DFT results

1. ceria (cerium(IV) oxide), fluorine interstitial (F$_\text{i}$): DD-RSH-CAM r$_{min}$(F–O), charge state q = -1 2.46 angstrom